DFT-r2SCAN run on 4H-carborundum, F–C defect pair (F_i–C_i), 4H polytype, charge -3, atom: C with 1 C at 1.49 Å and 4 Si at 1.71 to 2.18 Å, part of the defect finished: ground-state Bader charge of C = -1.93 e